DFT results

Ru(0001) (clean surface), inhibitor layer of HCOOH (bound by HCOOH → CHO2* + ½ H2), 1.57 nm² surface unit cell, packing density 0.6 molecules/nm² / r²SCAN+rVV10 / mean length of the O-Ru bonds to the surface: 2.10 Å / mean Bader charge of a molecule's largest adsorbed fragment: -0.61 e / change in the cell's dipole moment from the uninhibited surface (positive if its positive end points outward): 0.19 e Å